We ran PBEsol on r²SCAN+rVV10 geometries on a free-standing (001) film of 6 cation layers cut from monoclinic (P21/c) HfO2 (with 2 HCl taken up on each face per 26 Å² cell) (remark: not checked against measurements; sensitive to the arrangement of H) and found that its magnitude of the difference between its faces' vacuum levels is 0.00 eV.
We ran r²SCAN on r²SCAN+rVV10 geometries on an isolated slab of 6 cation layers cut parallel to the (-201) plane of β-Ga2O3 (space group C2/m) (indexing cell 12.2 × 3.0 × 5.8 Å, surface cell 2×1, HF coverage per face: 4 per 45 Å²) (remark: not checked against measurements; sensitive to the arrangement of H) and found that its magnitude of the difference between its faces' vacuum levels is 0.00 eV.